Calculated properties

Si(100)-2×1 fully terminated by H–Si–Si–H dimers, reaction Si-H* + GeBr4 → Si-GeBr3* + HBr (ligand exchange on a hydrogen-ended surface), lateral cell size 1.18 nm² by r2SCAN+rVV10 -> saddle-point distance R(H···Br) of the bond formed in the reaction 2.20 Å, saddle-point distance R(Ge···Si) of the bond formed in the reaction 2.97 Å, TS bond length of the scissile Si-H bond 1.79 Å, TS bond length of the scissile Ge-Br bond 3.27 Å, TS imaginary frequency (lower bound) 435 cm^-1